DFT results

crystal & space group & method & remark & magnetic moment per atom [μ_B/atom] \\
\hline
tetragonal In$_{4}$O$_{6}$Y & I4/mmm & r2SCAN meta-GGA & - & 0.00 \\
trigonal Mg$_{6}$Ni$_{5}$O$_{12}$ & P3$_{1}$ & r²SCAN+U & - & 0.00 \\
monoclinic MoN$_{3}$Rb$_{3}$ & C2/m & HSE06 hybrid DFT & - & 0.00 \\
MgCdS2 & I-42d & HSE06 hybrid DFT & - & 0.00 \\
tetragonal AlHfTe & P4/nmm & r²SCAN+D4 & - & 0.00 \\
hexagonal HSTm & P$\bar{6}$m2 & r2SCAN meta-GGA & 4f moments left out & 0.00 \\
orthorhombic GaNiZn & Cmcm & r2SCAN meta-GGA & - & 0.00 \\
orthorhombic MgO$_{3}$V & Cmcm & r²SCAN+U & the magnetic order is undecided & 0.00 \\
cubic BeIr$_{2}$Ti & Fm$\bar{3}$m & DFT (PBEsol) & - & 0.00 \\
monoclinic HfO$_{8}$Sn$_{3}$ & P2/m & r2SCAN meta-GGA & - & 0.00 \\
rhombohedral Cl$_{6}$HfPb & R$\bar{3}$ & r²SCAN+rVV10 & - & 0.00 \\
monoclinic Cu$_{2}$Pb$_{4}$Se$_{5}$ & C2/m & r2SCAN meta-GGA & - & 0.00 \\